Task: estimate the r2SCAN result for the recoil ejection of C from the surface of 4H-SiC(0001), with one OH on each top Si atom (kick along the outward normal to the C atom, which has 4 C-Si bonds to the surface and lies 2.67 Å below the highest atom, 0.98 nm² cell at 0 K).
Answer: mean carbon-silicon bond length to the surface before the kick 1.88 Å